DFT results

Q: What does B2GP-PLYP-D3(BJ)//ωB97X-D3(BJ) give for the gas-phase dissociative ionization e⁻ + MoOClI → MoOI + Cl⁺ + 2 e⁻ (remark: not checked against measurements)?
A: The thermodynamic threshold energy at 0 K is 17.39 eV.

Q: What does r2SCAN on HSE06 geometries give for an Al vacancy adjacent to Al-site Ge (V_Al–Ge_Al) in corundum (Al2O3) (charge 0, spin 1, about C1 symmetry, nucleus: Al with 6 O at 1.79 to 2.04 Å, 1.94 Å from the atom with the most spin, mean of 2 alike) (remark: the ground state is unsure)?
A: The ²⁷Al quadrupolar coupling constant is -2.42 MHz and the spin density integrated over the atom's Voronoi cell is -0.006 electrons.